Calculations on PdTeSe4 in #10 with PBEsol yield a B_0 of 50 GPa.
Calculations on AlInSc2N4 in #10 with r²SCAN yield a minimum distance from In to its nearest neighbors of 2.256 angstrom and a longest center-to-vertex distance in the In coordination polyhedron of 2.262 angstrom.
With LDA, we obtain for Sb2Se2Te in R-3m (at 3 GPa) (remark: doubtful: the gap is so narrow that the bands may be crossed or inverted) a calculated minimum vertical band gap of 0.061 eV.
Calculations on LiScO2 in #166 with LDA yield a CBM effective mass of 0.56 m_e.